DFT results

When monoclinic BiCl16Nb2Sb (C2) is calculated with PBE+D3(BJ), the mean interatomic distance between bismuth and its 6 nearest neighbouring atoms is 2.768 Å and the mean interatomic distance between antimony and its 6 nearest neighbouring atoms is 2.707 Å. We ran GGA-PBEsol on Zn substituting for Li in LiBaF3 (Pm-3m) (1 in 8) and found that its substitutional energy is 5.94 eV. We ran GGA-PBE on tetragonal ordered BaZr0.5Ti0.5O3 (P4/mmm) and found that its lattice constant a is 5.814 Å, its unit cell dimension c is 4.150 Å, its density is 6.033 g/cm^3, its mean NN distance is 2.199 Å and its mean interatomic distance between barium and its 12 nearest neighbouring atoms is 2.917 Å. When a neutral Ba vacancy (site 1 of 2) in Ba3TaTi2O9 (Cmmm) (30-atom cell, from the pure elements) is calculated with PET-OMAD-S (machine-learned potential), the formation energy E_f is 3.72 eV. We ran GGA-PBE on CdHgZn3S5 (R3m) and found that its harmonic mean of the directional hole effective masses is 0.420 m₀. When the (0001) hexagonal Cu3Sn surface (P63/mmc) (8.5 Å film) is calculated with MS2 (remark: doubtful), the workfunction is 4.61 eV. We ran r²SCAN on a neutral tantalum monovacancy (site 1 of 2) in trigonal C3Si2Ta (P3m1) (48-atom cell, from the pure elements) and found that its formation energy E_f is 3.77 eV. We ran rVV10 on silicon substituting for indium (site 3 of 3) in tetragonal Bi2In5P3 (I-4m2) (10% Si) and found that its density of electronic states g(E) within roughly 0.4 eV on either side of the Fermi level is 0.148 states/eV per atom. We ran GGA-PBEsol on In substituting for Ge in GeCu2O4 (Fddd) (1 in 4) and found that its density of electronic states g(E) within roughly 0.4 eV on either side of the Fermi level is 0.504 states/eV per atom. We ran GGA-PBE on the (100) monoclinic ordered Ge0.2Si0.8 surface (C2/m) (5.6 Å film, hydrogen-capped) and found that its ionization potential (IP) is 5.13 eV. We ran GGA-PBE on rhombohedral Fe2GeMn (R-3m) (remark: doubtful) and found that its density of electronic states g(E) within roughly 0.4 eV on either side of the Fermi level is 0.780 states/eV per atom and its maximum atom-resolved spin moment is 2.543 Bohr magnetons. We ran GGA-PBE on titanium substituting for scandium (site 1 of 2) in monoclinic ordered Sc0.5In0.25Al0.25N (P2/m) (under -0.5% of biaxial strain in the (001) plane (on the ordered crystal's own axes), 1 in 8) (remark: doubtful: it includes the strain energy of another functional's geometry) and found that its substitutional energy is 0.84 eV.